DFT results

According to PBE0-D3(BJ)/SMD//B3LYP-D4 with 12 explicit outer waters, the binding of the HO₂⁻ anion to [Ru(HO₂)(H₂O)₅]²⁺ yielding [Ru(HO₂)₂(H₂O)₄]⁺ + H₂O in water (ligand, in any protonation state: peroxide) (remark: the same calculation in ωB97M-V/SMD missed its lab check; the method's mean absolute error on like measurements is 2.2 log units) has a binding constant expressed as log10 K at 25 °C of 11.6.
At the DD-RSH-CAM level, the Na_Ta defect in tantalum nitride (Ta₃N₅) (Cmcm, no. 63) (Wyckoff position 4c, coordinated by 6 N at an average distance of 2.08 Å) (remark: this charge state isn't settled) shows a shortest Na–N bond length, q = 0 of 2.19 Å, a Δr(Na) from the lattice site, q = 0 of 0.10 Å, a shortest Na–N bond length, q = -4 of 2.18 Å and a Δr(Na) from the lattice site, q = -4 of 0.01 Å.
According to transition-state theory on rev-vdW-DF2//r2SCAN+rVV10, the reaction O-H* + Hf(NMe2)4 → O-Hf(NMe2)3* + HNMe2 (Hf(NMe2)4 = tetrakis(dimethylamido)hafnium) at a full inhibitor layer of bis(dimethylamino)dimethylsilane (bound by SiMe2(NMe2)2 + H* → SiC4H12N* + C2H7N; 3.1 per nm²), less one molecule per cell, on amorphous Ta₂O₅ with 4.7 OH per 100 Å² of surface (10 Pa gas pressure, 1.27 nm² cell) (remark: not checked against measurements; from a constrained structure, not a true saddle; one patch of a glass that a learned potential made; the slab has a lower form; with estimated vibrations) has a common logarithm of the net per-site reaction rate in s⁻¹ at 150 °C, competition from other reactions ignored of -5.3, a common logarithm of the net per-site reaction rate in s⁻¹ at 250 °C, competition from other reactions ignored of -5.6 and a common logarithm of the net per-site reaction rate in s⁻¹ at 350 °C, competition from other reactions ignored of -5.7.
According to rev-vdW-DF2, the Rh_n cluster (n = 4) on a clean wurtzite ZnO(101̄0) slab (minimum-energy configuration found, non-reacted with the surface) (remark: the same calculation in r2SCAN+rVV10 missed its lab check; its magnetic state differs between methods) has an E_b = [n E_adatom/slab − E_cluster/slab − (n − 1) E_slab]/n of 1.38 eV, a ΔE for detaching one adatom to infinite separation on the surface of 1.87 eV, a formation energy per atom with respect to bulk metal of 2.19 eV and a per-atom atomization energy of the supported cluster, to free atoms and the bare surface of 3.93 eV.